Calculated properties

DFT-r2SCAN run on Ba2Pd5Sn3 (Ibam, #72) finished: ΔH_f = -0.7 eV/atom
DFT-r2SCAN run on Hf3Pd12Ag (P4/mmm, #123) finished: ΔH_f = -0.7 eV/atom
DFT-r2SCAN run on Sr2Ni5Ga4 (Fmmm, #69) finished: ΔH_f = -0.4 eV/atom
DFT-r2SCAN run on Sc3Co2Zn (P4/mmm, #123) finished: ΔH_f = -0.4 eV/atom
DFT-r2SCAN run on ZnScGaO4 (R3m, #160) finished: ΔH_f = -2.6 eV/atom
r2SCAN+rVV10 run on HgH4Se (P-1, #2) finished: ΔH_f = 0.0 eV/atom
DFT-r2SCAN run on V3Cr3Sn2 (R32) finished: ΔH_f = 0.0 eV/atom
r2SCAN+rVV10 run on Na2Pb3CeSe6 (C2/m, #12) finished: ΔH_f = -1.2 eV/atom
DFT-r2SCAN run on Li6Po2Se (I4/mmm, #139) finished: ΔH_f = -1.1 eV/atom
DFT-r2SCAN run on NiIr2Cu (I-4m2) finished: ΔH_f = 0.1 eV/atom
DFT-r2SCAN run on Y5HfZn6 (Immm, #71) finished: ΔH_f = -0.3 eV/atom
DFT-r2SCAN run on Pd4Au5 (I4/mmm, #139) finished: ΔH_f = -0.1 eV/atom
DFT-r2SCAN run on Sc3Mo3Ru10B4 (Amm2) finished: ΔH_f = -0.5 eV/atom
r2SCAN+rVV10 run on Cu2HfCl6 (C2/c, #15) finished: ΔH_f = -1.4 eV/atom
DFT-r2SCAN run on Ba6Sr5Ca (Immm) finished: ΔH_f = 0.0 eV/atom
r2SCAN+rVV10 run on RbSrNpBr6 (P-31c, #163) finished: ΔH_f = -2.1 eV/atom